Simulation summary

Task: estimate the r2SCAN result for Sr3GaN3 (space group P63/m, #176).
Answer: root-mean-square displacement of Sr along one axis at 298 K 0.085 angstrom, root-mean-square displacement of Ga along one axis at 298 K 0.077 angstrom and root-mean-square displacement of N along one axis at 298 K 0.090 angstrom

Task: estimate the HSE06 + spin-orbit coupling result for electron carriers in half-Heusler ScNiSb.
Answer: peak thermoelectric power factor per relaxation time at 300 K 19 ×10¹⁰ W/(m K² s), peak thermoelectric power factor per relaxation time at 600 K 50 ×10¹⁰ W/(m K² s) and peak thermoelectric power factor per relaxation time at 900 K 84 ×10¹⁰ W/(m K² s)

Q: What does r2SCAN+U give for Ce(HCO2)3 (space group R3m, #160)?
A: The root-mean-square displacement of Ce along one axis at 0 K is 0.034 angstrom, the root-mean-square displacement of H along one axis at 0 K is 0.152 angstrom, the root-mean-square displacement of C along one axis at 0 K is 0.065 angstrom and the root-mean-square displacement of O along one axis at 0 K is 0.068 angstrom.

Task: estimate the r2SCAN result for ordered Ba0.5Sr0.5ZnOTe (space group P3m1, #156).
Answer: computed minimum direct band gap 2.54 eV and computed SOC-corrected band gap 2.29 eV